With r²SCAN+rVV10, we obtain for AuBK₄O₃ [P6̄m2, No. 187] a net spin moment of 0.00 Bohr magnetons per atom.
With HSE06+D3, we obtain for PbS₃Sn [Pnma, No. 62] a net spin moment of 0.00 Bohr magnetons per atom.